compound, system, functional, remark, thermochemical threshold energy at 0 K [eV]
gas-phase dissociative ionization e⁻ + Ti(MeCp)I3 → TiI3 + MeCp⁺ + 2 e⁻, -, PBE0-D3(BJ)//ωB97X-D3(BJ), not checked against measurements; the double hybrid and the other functionals disagree; a ground state's spin is unsure, 11.22
ion-pair production in the gas phase (e + IrOF₄ → O⁺ + IrF₄⁻ + e), -, PBE0-D3(BJ)//ωB97X-D3(BJ), not checked against measurements, 12.36
gas-phase dissociative electron attachment e⁻ + nBuOH → CH2CH2OH⁻ + C2H5, parent molecule: 1-butanol, ωB97M-V//ωB97X-D3(BJ), not checked against measurements, 3.09
gas-phase dissociative ionization e⁻ + BCl3(NCMe) → BCl3⁺ + MeCN + 2 e⁻, NCMe: acetonitrile, B2GP-PLYP-D3(BJ)//ωB97X-D3(BJ), not checked against measurements, 11.73
electron-induced loss of a singly charged bromine cation from gas-phase NClBr₂ leaving neutral NClBr and 2 free electrons, -, PBE0-D3(BJ)//ωB97X-D3(BJ), not checked against measurements, 12.75
gas-phase ion-pair formation e⁻ + GeH2(vinyl) → GeH2⁻ + C2H3⁺ + e⁻, -, ωB97M-V//ωB97X-D3(BJ), not checked against measurements, 9.93
gas-phase dissociative electron attachment e⁻ + GeHMe2 → GeHMe + CH3⁻, -, r²SCAN-D4//ωB97X-D3(BJ), not checked against measurements, 2.26
the gas-phase dissociative ionization e⁻ + InMeCl2 → InCl2⁺ + CH3 + 2 e⁻, -, CCSD(T)//ωB97X-D3(BJ), not checked against measurements, 10.82
electron-induced loss of a singly charged oxygen cation from gas-phase SO₂F₂ leaving neutral SOF₂ and 2 free electrons, -, PBE0-D3(BJ)//ωB97X-D3(BJ), not checked against measurements, 18.00
the gas-phase dissociative electron attachment e⁻ + Sn(SiMe3)Cl3 → SnCl3⁻ + SiMe3, -, r²SCAN-D4//ωB97X-D3(BJ), not checked against measurements, -1.08
dissociative electron capture by gaseous SnCl(OH) to give Sn(OH) + Cl⁻, -, r²SCAN-D4//ωB97X-D3(BJ), not checked against measurements, 0.62
HfClBr₂⁻ + Br dissociation channel of electron attachment to an isolated HfClBr₃ molecule, -, r²SCAN-D4//ωB97X-D3(BJ), not checked against measurements, 3.44
the gas-phase dissociative ionization e⁻ + HfCl3(OSiMe3) → HfCl2(OSiMe3) + Cl⁺ + 2 e⁻, -, B2GP-PLYP-D3(BJ)//ωB97X-D3(BJ), not checked against measurements, 18.24
gas-phase ion-pair formation e⁻ + Sn(OtBu) → Sn⁻ + OtBu⁺ (rearranged) + e⁻, -, r²SCAN-D4//ωB97X-D3(BJ), not checked against measurements, 7.74
Co(OH)⁻ + Cl dissociation channel of electron attachment to an isolated CoCl(OH) molecule, -, r²SCAN-D4//ωB97X-D3(BJ), not checked against measurements, 3.34
the gas-phase dissociative ionization e⁻ + YOCl → YO + Cl⁺ + 2 e⁻, -, CCSD(T)//ωB97X-D3(BJ), not checked against measurements, 17.53